Computed values

formula, space group, theory, volume per atom [Å^3/atom]
CaHf4S8, R-3m, DFT (r2SCAN), 23
Sr₅H(PO₄)₃, P6₃/m, DFT (r2SCAN), 14